Within r2SCAN+rVV10 with HSE06 band edges, neodymium substituting for calcium in SrCa<sub>3</sub>Te<sub>4</sub> (Cmmm) (2b position, fractional coordinates 0.5, 0, 0, optimal growth conditions for forming the defect) is found to have a formation energy with Fermi level at valence band top (charge +1) of -1.64 eV and a formation energy with Fermi level at valence band top (charge 0) of 0.55 eV.
Chlorine substituting for sulfur in Tl<sub>3</sub>SbS<sub>3</sub> (R3m) (under the most favorable growth conditions for the defect) was studied in r2SCAN+rVV10 with HSE06 band edges, where its formation energy with Fermi level at valence band top (charge +1) equals -0.35 eV, its formation energy with Fermi level at valence band top (charge 0) equals 1.20 eV and its formation energy with Fermi level at valence band top (charge -1) equals 2.80 eV.
Within r2SCAN+rVV10 with HSE06 band edges, a vacancy on the indium sublattice in AgIn<sub>5</sub>Se<sub>8</sub> (P-42m) (1b position, fractional coordinates 0.5, 0.5, 0.5, optimal growth conditions for forming the defect) (remark: further charges may be stable) is found to have a formation energy with Fermi level at valence band top (charge +1) of 2.25 eV, a formation energy with Fermi level at valence band top (charge -1) of 2.29 eV, a formation energy with Fermi level at valence band top (charge -2) of 2.97 eV and a formation energy with Fermi level at valence band top (charge -3) of 3.84 eV.
Within r2SCAN+rVV10 with HSE06 band edges, Al on Mg's site in MgBe2Te3 (Cc) (in the growth that favours it most) is found to have a formation energy with Fermi level at valence band top (charge +1) of -1.18 eV and a formation energy with Fermi level at valence band top (charge -1) of 3.68 eV.